Simulation summary

| Formula | Symmetry | Case | Method | Result |
|---|---|---|---|---|
| IrAsO2F6 | Cmmm | - | rev-vdW-DF2 | heat of formation -1.23 eV per atom |
| CdC2N2S2 | C2/c | - | B3LYP | calculated bandgap 3.99 eV |
| YScCS | P63mc | - | DFT (PBEsol) | heat of formation -1.35 eV per atom |
| Y2Cu2Se | P-6m2 | using the Y2Cu2Te cell parameters | hybrid DFT (HSE06) | DOS near EF (about ±0.2 eV) 0.417 states/eV per atom |